DFT results

Formula, Symmetry, System, Functional, Remark, Defect formation energy [eV]
Pt2CuAl3, P-4m2, "neutral Al vacancy (next to 5 Al, 1 Cu and 4 Pt), 24-atom cell, from the pure elements", HSE06 hybrid DFT, doubtful: it includes the strain energy of another functional's geometry, 2.65